Calculated properties

Crystal & Symmetry & System & Theory & Remark & Result \\
\hline
HfZrO$_4$ (HZO) & #7 & defect pair of a carbon-on-oxygen substitution and a strontium-on-hafnium substitution (CO–SrHf), polar orthorhombic phase, Hf and Zr in alternate (001) planes, charge 0, on the O site with 2 Zr at 2.04 to 2.16 Å and 1 Hf at 2.13 Å, atom: Zr with 6 O at 2.03 to 2.29 Å and 1 C at 2.12 Å, 2.1 Å from the defect & r²SCAN & - & Zr Bader charge q (ground state) 2.44 e; change in Zr Bader charge relative to the perfect crystal -0.23 e \\
hydroxylated monoclinic ZrO2(001), with 7.5 bridging OH per nm² & - & surface Zr atom (bonded to 6 O, and to N of the adsorbate; 1.1 Å below the adsorbate-free surface's top heavy atom) beside the adsorbed product of the step O-H* + Ta(NMe2)5 → O-Ta(NMe2)4* + HNMe2, coverage 0.93 per nm² & r2SCAN on r2SCAN+rVV10 geometries & the product may have lower forms & ground-state q$_{Bader}$(Zr) 2.65 e; final-state partial charge on Zr from Bader analysis, including the charge of the core hole 2.66 e \\